DFT results

| crystal | symmetry | functional | result |
|---|---|---|---|
| CdBe4Te5 | I-4 | G0W0@r2SCAN (with r2SCAN's spin-orbit coupling added) | calculated direct QP gap (G₀W₀+SOC) 3.69 eV; calculated Eg,dir − Eg (G0W0+SOC) 0.64 eV |
| K₃Se₄Ta | Pnma | r2SCAN+rVV10 | enthalpy of formation -1.32 eV/atom |
| ZrB12 | Fm-3m | a learned potential, on slabs that it relaxed and DFT didn't | ⟨γ⟩_Wulff (MLIP-relaxed slabs, not DFT-relaxed) 3.14 J m⁻²; surface area share of the dominant form in the equilibrium morphology (slabs relaxed by ML potential, not DFT) 43 %; Wulff shape flatness (MLIP-relaxed slabs, no DFT relaxation) 1; elongation of the equilibrium crystal shape from slabs relaxed with a machine-learned potential rather than DFT 1; ECS sphericity from MLFF-relaxed slabs without DFT relaxation 0.97 |
| HfSe₃₆W₁₇ | P6̄m2 | r2SCAN+rVV10 | enthalpy of formation -0.63 eV/atom |